- bare Cu(111), inhibitor layer of FC6H4NH2 (bound by FC6H4NH2 → C6H5NF* + ½ H2), 1.48 nm² cell: r²SCAN+rVV10 (remark: this method missed its lab check on layers' densities and losses) reaction energy per added molecule from 0 to 0.7 per nm² -0.48 eV, reaction energy per added molecule from 0.7 to 1.3 per nm² -0.46 eV, reaction energy per added molecule from 1.3 to 2 per nm² -0.42 eV, reaction energy per added molecule from 2 to 2.7 per nm² -0.43 eV, reaction energy per added molecule from 2.7 to 3.4 per nm² -0.42 eV, reaction energy per added molecule from 3.4 to 4 per nm² -0.39 eV
- clean (110) surface of molybdenum, inhibitor layer of ethanethiol (bound by EtSH → C2H5S* + ½ H2), 1.54 nm² cell: rev-vdW-DF2//r²SCAN+rVV10 (remark: r2SCAN+rVV10 missed its lab check on layers' densities and losses) reaction energy per added molecule from 5.2 to 5.9 per nm² -1.91 eV, reaction energy per added molecule from 5.9 to 6.5 per nm² -0.78 eV
- bare W(110), ordered monolayer of the carboxylic acid C11H5F17O2 (R-COOH → RCOO* + ½ H2, R = 1H,1H,2H,2H-perfluorodecyl): optB88-vdW on rev-vdW-DF2 geometries (remark: not checked against measurements; a small difference, which magnifies errors) ΔE_rxn per additional molecule for a coverage change from 2.36 to 2.83 nm⁻² (exothermic if negative) -3.3 eV
- amorphous Al2O3 surface with an OH density of 7.2 nm⁻², inhibitor layer of hexafluoroacetylacetone (enol) (bound by Hhfac + OH* → C5HO2F6* + H2O), 1.11 nm² cell: r²SCAN+rVV10 (remark: this method missed its lab check on layers' densities and losses; one patch of a glass that a learned potential made; the slab has a lower form) reaction energy per added molecule from 0 to 0.9 per nm² -0.92 eV, reaction energy per added molecule from 0.9 to 1.8 per nm² -1.00 eV, reaction energy per added molecule from 1.8 to 2.7 per nm² 0.01 eV, reaction energy per added molecule from 2.7 to 3.6 per nm² 1.31 eV
- amorphous SiO2 surface with an OH density of 4.1 nm⁻², inhibitor layer of benzotriazole (bound by benzotriazole + OH* → C6H4N3* + H2O), 1.45 nm² cell: rev-vdW-DF2//r²SCAN+rVV10 (remark: r2SCAN+rVV10 missed its lab check on layers' densities and losses; one patch of a glass that a learned potential made; the full layer is unfavourable at 200 °C and 100 Pa; the slab has a lower form) reaction energy per added molecule from 1.4 to 2.1 per nm² 0.50 eV, reaction energy per added molecule from 2.1 to 2.8 per nm² 0.77 eV
- amorphous HfO2 surface with an OH density of 6.7 nm⁻², inhibitor layer of trimethylamine (bound by NMe3 → NMe3*), 1.19 nm² cell: optB88-vdW//r²SCAN+rVV10 (remark: r2SCAN+rVV10 missed its lab check on layers' densities and losses; one more molecule would fit; one patch of a glass that a learned potential made; this layer may not form) reaction energy per added molecule from 0.8 to 1.7 per nm² -0.77 eV, reaction energy per added molecule from 1.7 to 2.5 per nm² -0.71 eV